Crystal & Symmetry & Case & Method & Least direct gap by G0W0 from r2SCAN [eV] & Excess of the least direct gap over the band gap by G0W0 from r2SCAN [eV] \\
\hline
MoPoTe & Pnma & start: r²SCAN & G0W0@r2SCAN & 1.08 & 0.04 \\